Compound & Space group & System & Method & Remark & Spin density integrated over the atom's Voronoi cell [electrons] \\
\hline
diamond cubic Si & Fd-3m & C on Si's site next to S on Si's site, charge +1, spin 1/2, about C3v symmetry, nucleus: C with 3 Si at 1.91 Å, part of the defect and with the most spin & PBEsol on HSE06 geometries & sensitive to the k-mesh & 0.191 \\